Computed values

Compound & Symmetry & System & Method & Remark & Result \\
\hline
ordered inverse spinel zinc orthostannate & P4_122, #91 & nickel atom occupying a tin lattice site (NiSn) & r²SCAN with HSE06 band edges & this method missed its lab check on levels & zero-phonon line (ZPL) for hole capture at q = -1 2.25 eV; relaxation energy E_rel (hole capture, initial charge -1) 0.82 eV; mean phonon energy of the q → q + 1 hole-capture transition with q = -1 51 meV; lower limit of the Huang-Rhys parameter for hole capture at q = -1 16.1; classical barrier ΔEb for non-radiative hole capture in the -1 charge state 0.63 eV; PL band width W(300 K) for hole capture by the -1 state 0.55 eV \\
zeta-niobium pentoxide & - & nickel atom occupying a niobium lattice site (NiNb) & r²SCAN with HSE06 band edges & a charge may not be stable; this method missed its lab check on levels & ZPL energy for electron capture by the -2 charge state 2.09 eV; relaxation energy for electron capture in charge state -2 0.98 eV; mean phonon energy Eph for capture of an electron by the -2 charge state 82 meV; lower-bound Huang-Rhys factor for capture of an electron by the defect with charge -2 12.1; classical barrier height Eb for radiationless electron capture at defect charge -2 0.31 eV; photoluminescence linewidth at 300 K for recombination of a conduction-band electron with the defect in charge state -2 0.70 eV \\
ordered Ga0.25Al0.75P & P-43m, #215 & fluorine atom occupying a phosphorus lattice site (FP), an ordered alloy & r²SCAN with HSE06 band edges & - & zero-phonon line (ZPL) for hole capture at q = +1 1.16 eV; relaxation energy E_rel (hole capture, initial charge +1) 0.60 eV; mean phonon energy of the q → q + 1 hole-capture transition with q = +1 27 meV; lower limit of the Huang-Rhys parameter for hole capture at q = +1 22.3; classical barrier ΔEb for non-radiative hole capture in the +1 charge state 0.14 eV; PL band width W(300 K) for hole capture by the +1 state 0.43 eV \\
zinc blende ZnS & F-43m, #216 & interstitial carbon atom (C(i)) & r²SCAN with HSE06 band edges & a lower state may be missing & ZPL energy for electron capture by the +1 charge state 1.99 eV; relaxation energy for electron capture in charge state +1 0.60 eV; mean phonon energy Eph for capture of an electron by the +1 charge state 49 meV; lower-bound Huang-Rhys factor for capture of an electron by the defect with charge +1 12.2; classical barrier height Eb for radiationless electron capture at defect charge +1 0.82 eV; photoluminescence linewidth at 300 K for recombination of a conduction-band electron with the defect in charge state +1 0.47 eV \\
ordered Ga0.5Al0.5Sb & P-4m2, #115 & molybdenum atom occupying a gallium lattice site (MoGa), an ordered alloy & DD-RSH-CAM & - & ZPL energy for electron capture by the +1 charge state 0.72 eV; relaxation energy for electron capture in charge state +1 0.17 eV; mean phonon energy Eph for capture of an electron by the +1 charge state 18 meV; lower-bound Huang-Rhys factor for capture of an electron by the defect with charge +1 9.2; classical barrier height Eb for radiationless electron capture at defect charge +1 0.47 eV; photoluminescence peak energy for radiative recombination of a conduction-band electron with the defect in charge state +1 0.56 eV \\
rhombohedral Bi₂Se₃ & #166 & Ce substitutional on Bi & r²SCAN+rVV10 with HSE06 band edges + a polaron self-interaction correction & this method missed its lab check on levels & zero-phonon line (ZPL) for hole capture at q = 0 0.15 eV; relaxation energy E_rel (hole capture, initial charge 0) 0.18 eV; mean phonon energy of the q → q + 1 hole-capture transition with q = 0 19 meV; lower limit of the Huang-Rhys parameter for hole capture at q = 0 9.7; classical barrier ΔEb for non-radiative hole capture in the 0 charge state 0.00 eV \\
ordered Ga0.875Al0.125As & F-43m, #216 & tungsten atom occupying a gallium lattice site (WGa), an ordered alloy, on the 4a site with 4 As neighbours at a mean 2.46 Å & DD-RSH-CAM & - & zero-phonon line (ZPL) for hole capture at q = 0 0.95 eV; relaxation energy E_rel (hole capture, initial charge 0) 0.18 eV; mean phonon energy of the q → q + 1 hole-capture transition with q = 0 22 meV; lower limit of the Huang-Rhys parameter for hole capture at q = 0 8.2; classical barrier ΔEb for non-radiative hole capture in the 0 charge state 0.86 eV; photoluminescence peak energy for radiative recombination of a valence-band hole with the defect in charge state 0 0.78 eV \\
yttrium aluminum nitride (YAl3N4) & Cm, #8 & vanadium atom occupying an yttrium lattice site, an ordered alloy & DD-RSH-CAM & this method missed its lab check on levels & zero-phonon line (ZPL) for hole capture at q = 0 2.41 eV; relaxation energy E_rel (hole capture, initial charge 0) 0.87 eV; mean phonon energy of the q → q + 1 hole-capture transition with q = 0 87 meV; lower limit of the Huang-Rhys parameter for hole capture at q = 0 9.9; classical barrier ΔEb for non-radiative hole capture in the 0 charge state 0.69 eV; photoluminescence peak energy for radiative recombination of a valence-band hole with the defect in charge state 0 1.55 eV \\
dysprosium oxide (Dy2O3) & Ia-3, #206 & interstitial iron atom (Fe(i)) & HSE06 & a lower state may be missing; this method missed its lab check on levels & zero-phonon line (ZPL) for hole capture at q = +1 3.04 eV; relaxation energy E_rel (hole capture, initial charge +1) 1.07 eV; mean phonon energy of the q → q + 1 hole-capture transition with q = +1 53 meV; lower limit of the Huang-Rhys parameter for hole capture at q = +1 20.1; classical barrier ΔEb for non-radiative hole capture in the +1 charge state 0.91 eV; photoluminescence peak energy for radiative recombination of a valence-band hole with the defect in charge state +1 1.97 eV \\
wurtzite CdS & P63mc & Bi on S's site & DD-RSH-CAM & this method missed its lab check on levels & zero-phonon line (ZPL) for hole capture at q = -1 1.83 eV; relaxation energy E_rel (hole capture, initial charge -1) 0.41 eV; mean phonon energy of the q → q + 1 hole-capture transition with q = -1 22 meV; lower limit of the Huang-Rhys parameter for hole capture at q = -1 18.8; classical barrier ΔEb for non-radiative hole capture in the -1 charge state 1.22 eV; photoluminescence peak energy for radiative recombination of a valence-band hole with the defect in charge state -1 1.41 eV \\
ordered Mg0.5Zn0.5Se & P-4m2, #115 & interstitial nickel atom (Ni(i)), an ordered alloy & DD-RSH-CAM & a lower state may be missing; this method missed its lab check on levels & ZPL energy for electron capture by the +2 charge state 1.95 eV; relaxation energy for electron capture in charge state +2 0.40 eV; mean phonon energy Eph for capture of an electron by the +2 charge state 29 meV; lower-bound Huang-Rhys factor for capture of an electron by the defect with charge +2 13.5; classical barrier height Eb for radiationless electron capture at defect charge +2 1.52 eV; photoluminescence peak energy for radiative recombination of a conduction-band electron with the defect in charge state +2 1.55 eV \\
ordered AlSb0.5As0.5 & P-4m2, #115 & interstitial iron atom (Fe(i)), an ordered alloy & r²SCAN+rVV10 with HSE06 band edges & a lower state may be missing & zero-phonon line (ZPL) for hole capture at q = 0 1.12 eV; relaxation energy E_rel (hole capture, initial charge 0) 0.17 eV; mean phonon energy of the q → q + 1 hole-capture transition with q = 0 33 meV; lower limit of the Huang-Rhys parameter for hole capture at q = 0 5.0; classical barrier ΔEb for non-radiative hole capture in the 0 charge state 1.38 eV; PL band width W(300 K) for hole capture by the 0 state 0.23 eV \\